hybrid DFT (HSE06) predicts that Al2BiSbTe4 (P2/m) (at 1 GPa) has a calculated energy band gap of 0.00 eV.
DFT-PBEsol gives CuGaSTe (I212121) (on the lattice of CuAlSTe) a calculated energy band gap of 0.31 eV.
hybrid DFT (HSE06) gives CsRbZn₂I₆ (Cm) a calculated energy band gap of 4.19 eV.
DD-r²SCANH predicts that LiYS₂ (R3̄m) has a calculated energy band gap of 3.35 eV.
HISS predicts that Co₂FeAl (Fm3̄m) has a calculated energy band gap of 0.00 eV.
HSE03 gives TaIrAl (I4mm) a calculated energy band gap of 0.00 eV.
WC+SOC gives pyrochlore calcium pyrotantalate (P = 5 GPa) a calculated energy band gap of 2.31 eV.
SCAN+rVV10 gives MgSe (magnesium selenide) (R3m) (uniaxial [11̄00] strain of +3%) a calculated energy band gap of 3.21 eV. Experiment gives unstrained MgSe (zincblende, F-43m) a band gap of 4.0 eV.
DFT (r2SCAN) predicts that Al₂WO₆ (P3̄1m) (P = 5 GPa) has a calculated energy band gap of 2.87 eV.
r²SCAN+D3(BJ) gives Cu3SbTe4 (I-42m) a calculated energy band gap of 0.00 eV.
HSEsol predicts that NbP₂ (niobium diphosphide) (C2/m) ((001) biaxial strain, ε = -1%) has a calculated energy band gap of 0.00 eV.
hybrid DFT (HSE06) predicts that Zr2Ti2GeSi (P4mm) (-1% biaxial strain in the (001) plane) has a calculated energy band gap of 0.00 eV.
DFT (LDA) gives ZrNi₂Cu (I4/mmm) a calculated energy band gap of 0.00 eV.
hybrid DFT (HSE06) gives YZn₂Ge (Amm2) a calculated energy band gap of 0.00 eV.
hybrid DFT (HSE06) gives Ga₄AlN₄P (R3m) a calculated energy band gap of 0.00 eV.
DFT (r2SCAN) predicts that YSc₂Al₂N₅ (Cm) has a calculated energy band gap of 0.96 eV.
DFT (LDA) gives TiAl₅ (C2/m) (in the unit cell of NiAl₅) a calculated energy band gap of 0.00 eV.
DFT (LDA) gives zinc-blende ZnSe (F4̄3m) (uniaxial [110] strain of +2.25%) a calculated energy band gap of 0.94 eV. In the lab, unstrained ZnSe (F-43m) shows a band gap of 2.58 eV (298 K, direct).
hybrid DFT (HSE06) gives VW₂ (C2/m) a calculated energy band gap of 0.00 eV.
hybrid DFT (HSE06) gives FrRbK₂OI₂ (I4mm) a calculated energy band gap of 2.37 eV.
hybrid DFT (HSE06) gives RuAl₇ (P1̄) a calculated energy band gap of 0.00 eV.
hybrid DFT (HSE06) gives Ga2NP (P-4m2) a calculated energy band gap of 1.39 eV.
hybrid DFT (HSE06) predicts that CaF2-type platinum dialuminide (uniaxial [001] strain of -3.6%, laterally clamped) has a calculated energy band gap of 0.00 eV. In experiments on unstrained PtAl2 (Fm-3m), the band gap is 0 eV (a metal, no gap).
hybrid DFT (HSE06) predicts that HfZrN2O (I4mm) has a calculated energy band gap of 2.85 eV.
GLLB-SC gives InAl₃P₂As₂ (Amm2) (uniaxial [100] strain of +3.6%, laterally clamped) a calculated energy band gap of 2.31 eV.
SG4 predicts that Ag₂PtF₆ (R3̄) (+0.75% shear, axes [11̄00] and [0001]) has a calculated energy band gap of 2.19 eV.
HSE06@PBE gives stannite-type AZTS a calculated energy band gap of 1.20 eV.
r²SCAN+rVV10+SOC gives Pb₄AsSbBr₂ (P2/m) a calculated energy band gap of 0.00 eV.
DD-r²SCANH gives Li₂Ba₂ZrSe₃S₂ (C2/m) a calculated energy band gap of 1.94 eV.
DFT (r2SCAN) predicts that Ru3PtCu2Al6 (I4mm) has a calculated energy band gap of 0.00 eV.
hybrid DFT (HSE06) gives WAlS₄ (Cmmm) (+1.8% shear, axes [100] and [001]) a calculated energy band gap of 0.00 eV.
r²SCAN+rVV10 predicts that Sr2Fe2OS2Cl2 (I4/mmm) (-1% uniaxial strain along [001]) has a calculated energy band gap of 0.00 eV.